r2SCAN gives an O atom (bonded to 2 In, 1 Ga and 1 Zn; to 2 In and 1 Ga without the defect; 3.72 Å from the defect) at interstitial H (charge +1; as a hydroxyl; nearest metals Zn at 2.3 Å, Zn at 2.4 Å, Zn at 2.5 Å, Ga at 2.6 Å and In at 2.9 Å) in amorphous InGaZnO4 (cooled at 3 K/ps) (remark: such values missed their lab check; a learned potential made the glass; includes a lasting rearrangement of the glass) a quadrupole coupling C_Q of ¹⁷O of -1.56 MHz and a field-gradient asymmetry η of 0.83.
r2SCAN predicts that an O atom (bonded to 2 In and 1 Zn; 3.02 Å from the defect) at an O vacancy holding one H (charge -1; as H on metal; the missing O was bonded to 1 In and 2 Ga; nearest metals Ga at 1.9 Å, In at 2.0 Å, Ga at 2.5 Å, Zn at 2.7 Å and In at 3.1 Å) in amorphous mixed oxide of indium, gallium and zinc in the atomic proportions 1:2:1 (remark: such values missed their lab check; a learned potential made the glass; metals trap two of the electrons, and in HSE06 such forms are almost never as stable as charge +1; includes a lasting rearrangement of the glass) has a quadrupole coupling C_Q of ¹⁷O of 5.98 MHz and a field-gradient asymmetry η of 0.60.
HSE06 on r²SCAN geometries predicts that an O atom (bonded to 2 In, 1 Ga and 1 Zn; 3.72 Å from the defect) at an O vacancy holding two H (charge +2; as one H on metal and a hydroxyl; the missing O was bonded to 3 In and 1 Zn; nearest metals In at 2.1 Å, In at 2.3 Å, Zn at 2.3 Å, In at 2.6 Å and Ga at 3.3 Å) in amorphous mixed oxide of indium, gallium and zinc in the atomic proportions 4:1:1 (remark: such values missed their lab check; a learned potential made the glass) has a quadrupole coupling C_Q of ¹⁷O of 2.10 MHz.
LAK on r²SCAN geometries gives an O atom (bonded to 3 Zn at 1.86 to 1.87 Å) in amorphous ternary oxide containing gallium and zinc in a mole ratio of 1 to 2 (defect-free quenched configuration #3) (remark: such values missed their lab check; a learned potential made the glass) a quadrupole coupling C_Q of ¹⁷O of 3.53 MHz.